HSE06 predicts that an O vacancy with added H and OH near the interface of SiO2 on Si0.5Ge0.5(001) strained to Si (at a depth of 0.3 Å in the Si0.5Ge0.5 from interface 1) (remark: one site in one model; shallow levels aren't counted; a lower structure may be missing) has a stable charge state across the Si0.5Ge0.5 band gap of 0.00 e.